Computed values

Crystal & Space group & Functional & Remark & Relative energy E_rel (reference: Cm structure) [meV atom⁻¹] \\
\hline
3C-SiC & F-43m & PET-MAD-S 1.6 (machine-learned potential) & - & -674.3 \\
wurtzite Si0.5Ge0.5 & - & r²SCAN+rVV10 & doubtful: it includes the strain energy of another functional's geometry & 23.28 \\